Computed values

| Crystal | System | Theory | Remark | Result |
|---|---|---|---|---|
| Co_5 cluster on α-cristobalite SiO$_{2}$(101) (4.9 Si-H/nm²) | lowest form found, unreacted with the surface | PBEsol | the same calculation in r2SCAN+rVV10 missed its lab check; may include a change of the surface itself; rests on an intact structure that is metastable against reacting with the surface; the heaped form may be barely stable, or a saddle | island binding energy per atom with respect to well-separated adatoms (> 0 if bound) 2.85 eV; E$_{f}$/atom, referenced to the bulk metal 2.56 eV; cohesive energy per atom of the adsorbed cluster, including its bonding to the surface, vs. free atoms (positive = bound) 3.26 eV; reaction energy for dissociation into adsorbed fragments of 3 and 2 atoms 3.34 eV |
| a 4-atom Pd cluster on β-Si3N4(10-10) with 4.5 NH2 and 4.5 NH per nm² | lowest form found, unreacted with the surface | rev-vdW-DF2 | the same calculation in r2SCAN+rVV10 missed its lab check; may include a change of the surface itself | island binding energy per atom with respect to well-separated adatoms (> 0 if bound) 0.71 eV; binding energy of one atom to the rest of the adsorbed cluster, relative to an isolated adatom (positive if bound) 1.34 eV |